Simulation summary

* LiCr3O8 (space group No. 58), neutral Cr vacancy defect (4-fold site), simulation box of 48 atoms: r2SCAN meta-GGA (remark: not the ground state) largest local spin magnetic moment μ_spin 2.285 μB
* CdMnSe2 (space group No. 160), (11-20) face, 8.6 Å slab: DFT (PBEsol) largest local spin magnetic moment μ_spin 4.264 μB
* MnCrAl2O4Cl4 (space group No. 42), 2D sheet, 2 ML: vdW-DF-cx largest local spin magnetic moment μ_spin 3.720 μB
* NdOI (space group P4/nmm), sheet, 1 layer: LDA (VWN) largest local spin magnetic moment μ_spin 3.015 μB